We ran HSE06 on r²SCAN geometries on a Zn atom (bonded to 4 O; 3.10 Å from the defect) at interstitial H (charge -1; as H on metal; nearest metals Zn at 1.6 Å, Zn at 1.8 Å, Zn at 2.3 Å, Zn at 3.1 Å and In at 3.3 Å) in amorphous InZnO_x (In/Zn = 1/2) (remark: such values missed their lab check; a learned potential made the glass; usually not the lowest form at this charge; includes a lasting rearrangement of the glass) and found that its ⁶⁷Zn NMR quadrupolar coupling parameter C_Q is 30.1 MHz. We ran PBEsol (partly with r²SCAN force constants) + T-matrix and Boltzmann transport on a N-for-O substitution in alpha-gallium sesquioxide (direction-averaged, q = -1, n_def = 1e20 cm⁻³, carrier-phonon scattering not included) (remark: the same calculation in r2SCAN missed its lab check on dopants that give free carriers; the defect's scattering is probably a little low) and found that its lattice thermal conductivity κ_L at 300 K including only the force-constant perturbation of the defect is 14.9 W/(m K). We ran r²SCAN on r²SCAN+rVV10 geometries on the adsorbed product of the step WCl5 → WCl4* + Cl* on bare Ru(0001) slab (θ = 0.99 nm⁻²) (remark: the product may have lower forms) and found that its WF after adsorption is 5.09 eV. When La-doped wurtzite Al0.75Sc0.25N with La on 16.7% of cation sites ((0001) growth plane, +3% biaxial strain, one quasi-random Al28Sc12La8N48 simulation cell, free of domain walls) is calculated with PBEsol (remark: the same calculation in r2SCAN+rVV10 missed its lab check), the piezoelectric modulus d33,f of a laterally clamped film along the surface normal is 19.89 pm/V. We ran r²SCAN-D4//ωB97X-D3(BJ) on F⁻ production by DEA to gas-phase ReOF with ReO as the neutral fragment (remark: not checked against measurements; a ground state's spin is unsure; lacks the spin-orbit correction) and found that its reaction threshold energy from thermochemistry at 0 K is 2.84 eV. When the reaction MoF2Cl4(g) → MoFCl4(g) + F(g) is calculated with B2GP-PLYP-D3(BJ)//ωB97X-D3(BJ) (remark: not checked against measurements), the BDE(0 K) is 3.07 eV. When BCl3 adsorbed on a bare TiN(100) slab (molecularly adsorbed at 0.86 per nm²) is calculated with r²SCAN+rVV10, the shortest adsorbate–surface Cl–Ti distance is 2.49 Å, the shortest adsorbate–surface B–N distance is 1.47 Å and the largest-magnitude change in B-Cl bond length on adsorption (signed) is 0.246 Å. We ran RPBE//rev-vdW-DF2 on the reaction CH3CHCH2* → CH3CHCH* + H* on Co(0001) and found that its reaction barrier measured from the adsorbed reactant is 0.58 eV and its E_TS relative to the gas-phase reactant is 0.51 eV. When SiH2F2(ads) on the mixed Ni–Si termination of NiSi(010) (unit cell edges b < a < c) is calculated with optB88-vdW//rev-vdW-DF2 (remark: the same calculation in rev-vdW-DF2 missed its lab check on binding energies), the ΔG of adsorption at 200 °C and a pressure of 10 Pa, harmonic adsorbate model is 0.51 eV, the ΔG of adsorption at 300 °C and a pressure of 10 Pa, harmonic adsorbate model is 0.77 eV and the ΔG of adsorption at 400 °C and a pressure of 10 Pa, harmonic adsorbate model is 1.02 eV. We ran r²SCAN+rVV10 on the reaction OH* + aniline → NHPh* + H2O on β-Si3N4(0001) with 6.0 × 10¹⁴ cm⁻² OH and 6.0 × 10¹⁴ cm⁻² NH (supercell area of 1.50 nm²) (remark: not checked against measurements; the slab has a lower form) and found that its ΔE_rxn (separated reactants → adsorbed products) is 0.32 eV, its ΔE, separated reactants → separated products is 0.86 eV, its annealed-surface reaction energy, separated reactants to separated products is 0.45 eV and its by-product desorption energy is 0.53 eV. We ran r²SCAN on r²SCAN+rVV10 geometries on intact adsorbed CO2 on bare m-HfO2(-111) surface (θ = 0.76 nm⁻²) and found that its vacuum-level shift upon adsorption (vs. the adsorbate-free surface) is 0.33 eV. When the step in which adsorbed NH3 and adsorbed F react to give adsorbed NH2 and adsorbed HF on Mo(111) is calculated with harmonic transition-state theory on optB88-vdW//rev-vdW-DF2 (remark: the same calculation in rev-vdW-DF2 missed its lab check on barriers; a lower minimum lies just before the saddle), the log10(k_f/s⁻¹) at 200 °C, per site at unit coverages is 2.1, the log10(k_f/s⁻¹) at 300 °C, per site at unit coverages is 3.8 and the log10(k_f/s⁻¹) at 400 °C, per site at unit coverages is 5.0.